First-principles data

Ru$_{2}$SrP$_{2}$ (I4/mmm) by PBEsol, fully quasi-harmonic → fully quasi-harmonic average linear thermal expansivity at 300 K using the PBEsol functional 10.2 ×10⁻⁶ K⁻¹
V$_{5}$P$_{3}$ (P6$_{3}$/mcm) by PBEsol → fully quasi-harmonic average linear thermal expansivity at 300 K using the PBEsol functional 8.3 ×10⁻⁶ K⁻¹, degree of compensation of positive thermal expansion by NTE modes at T = 300 K, calculated with PBEsol 0.0 %
SnZr$_{2}$Sb$_{3}$ (P$\bar{4}$m2) by PBEsol, fully quasi-harmonic → fully quasi-harmonic average linear thermal expansivity at 300 K using the PBEsol functional 11.6 ×10⁻⁶ K⁻¹
inverse perovskite AlSc$_{3}$N by PBEsol → fully quasi-harmonic average linear thermal expansivity at 300 K using the PBEsol functional 8.2 ×10⁻⁶ K⁻¹, degree of compensation of positive thermal expansion by NTE modes at T = 300 K, calculated with PBEsol 0.0 %, mismatch in average coefficient of linear thermal expansion (CLTE) between 300 and 1000 K against a reference of 8 × 10⁻⁶/K (PBEsol) 1.2 ×10⁻⁶ K⁻¹
InMgSc$_{2}$ (Fm$\bar{3}$m) by PBEsol → fully quasi-harmonic average linear thermal expansivity at 300 K using the PBEsol functional 14.4 ×10⁻⁶ K⁻¹, degree of compensation of positive thermal expansion by NTE modes at T = 300 K, calculated with PBEsol 0.0 %
Re$_{2}$LaSi$_{2}$ (Imma) by PBEsol, fully quasi-harmonic → fully quasi-harmonic average linear thermal expansivity at 300 K using the PBEsol functional 6.3 ×10⁻⁶ K⁻¹
hexagonal C40 TiSi$_{2}$ by PBEsol, fully quasi-harmonic → fully quasi-harmonic average linear thermal expansivity at 300 K using the PBEsol functional 9.6 ×10⁻⁶ K⁻¹ [expt.: TiSi2 (Fddd): linear thermal expansion coefficient = 12.5 10⁻⁶/K]
CdHg$_{2}$Pd$_{5}$Mg$_{2}$ (P4/mmm) by PBEsol → fully quasi-harmonic average linear thermal expansivity at 300 K using the PBEsol functional 17.0 ×10⁻⁶ K⁻¹, degree of compensation of positive thermal expansion by NTE modes at T = 300 K, calculated with PBEsol 0.0 %
inverse perovskite Nd3AlN by PBEsol → fully quasi-harmonic average linear thermal expansivity at 300 K using the PBEsol functional 7.3 ×10⁻⁶ K⁻¹, degree of compensation of positive thermal expansion by NTE modes at T = 300 K, calculated with PBEsol 3 %
GaAl3 (Pm-3m) by PBEsol, fully quasi-harmonic → fully quasi-harmonic average linear thermal expansivity at 300 K using the PBEsol functional 28.8 ×10⁻⁶ K⁻¹
Ni$_{2}$Y$_{4}$C$_{5}$ (Pmm2) by PBEsol → fully quasi-harmonic average linear thermal expansivity at 300 K using the PBEsol functional 8.4 ×10⁻⁶ K⁻¹, degree of compensation of positive thermal expansion by NTE modes at T = 300 K, calculated with PBEsol 1 %
InRuTb$_{2}$ (Fm$\bar{3}$m) by PBEsol → fully quasi-harmonic average linear thermal expansivity at 300 K using the PBEsol functional 12.1 ×10⁻⁶ K⁻¹, fraction of the positive contribution to thermal expansion canceled by modes with negative Grüneisen parameters at 300 K (PBEsol) 2 %
Cu$_{2}$HfSi$_{2}$ (I4/mmm) by PBEsol → fully quasi-harmonic average linear thermal expansivity at 300 K using the PBEsol functional 11.7 ×10⁻⁶ K⁻¹, degree of compensation of positive thermal expansion by NTE modes at T = 300 K, calculated with PBEsol 0.0 %
AlCr$_{4}$B$_{4}$ (Immm) by PBEsol → fully quasi-harmonic average linear thermal expansivity at 300 K using the PBEsol functional 6.3 ×10⁻⁶ K⁻¹, fraction of the positive contribution to thermal expansion canceled by modes with negative Grüneisen parameters at 300 K (PBEsol) 0.0 %
In$_{4}$ZnAg (I422) by PBEsol → fully quasi-harmonic average linear thermal expansivity at 300 K using the PBEsol functional 33.2 ×10⁻⁶ K⁻¹, degree of compensation of positive thermal expansion by NTE modes at T = 300 K, calculated with PBEsol 0.0 %
Au$_{3}$Ra$_{2}$Ge$_{5}$ (Ibam) by PBEsol → fully quasi-harmonic average linear thermal expansivity at 300 K using the PBEsol functional 20.4 ×10⁻⁶ K⁻¹, degree of compensation of positive thermal expansion by NTE modes at T = 300 K, calculated with PBEsol 0.0 %, mismatch of mean α$_{L}$(300 K) with 21 × 10⁻⁶ K⁻¹ (DFT-PBEsol) 3.1 ×10⁻⁶ K⁻¹